Simulation summary

At the DFT-r2SCAN level, L12 Pt3Sn (Pm-3m) shows a cell length a of 4.025 Å, a mass per unit volume of 17.92 g/cc, an average nearest-neighbor distance of 2.846 Å, a minimum distance from Pt to its nearest neighbors of 2.846 Å and a longest Pt bond length in the first coordination shell of 2.846 Å. In the lab, it shows a = 4.01 Å (L1_2, 298 K). According to DFT-r2SCAN, cubic GdAu2Pb (Fm-3m, #225) has a N(E) within ~0.2 eV of EF of 0.390 states/eV per atom, an average band velocity magnitude at EF of 9.069 10⁵ m/s, an electron spin polarization in an energy window around EF of -8.99 %, a VRH shear modulus G of 17.37 GPa, a Young's modulus (Voigt–Reuss–Hill average) of 48.87 GPa and an elastic tensor component C11 of 95.57 GPa.